When C22H18Cu4I4N4S2 (P-1, No. 2) is calculated with r²SCAN+rVV10, the gap slope with pressure is -38.1 meV/GPa, the calculated gap slope with log volume is 0.43 eV, the calculated least direct gap slope with log volume is 0.35 eV and the hydrostatic bulk modulus is 11.3 GPa.

We ran r2SCAN on V3SbO9 (Cc) and found that its gap slope with pressure is -26.7 meV/GPa, its calculated gap slope with log volume is 0.22 eV, its calculated least direct gap slope with log volume is 0.20 eV and its hydrostatic bulk modulus is 8.1 GPa.

When weberite-type Gd3NbO7 (C2221, No. 20) is calculated with r2SCAN, the gap slope with pressure is -3.1 meV/GPa, the calculated gap slope with log volume is 0.42 eV, the log moment slope with log volume is 0.03 and the hydrostatic bulk modulus is 136 GPa.

We ran r²SCAN+rVV10 on ZnIn2Te2Se2 (P1, No. 1) and found that its gap slope with pressure is 39.4 meV/GPa, its calculated gap slope with log volume is -1.35 eV, its calculated least direct gap slope with log volume is -1.35 eV and its hydrostatic bulk modulus is 34.2 GPa.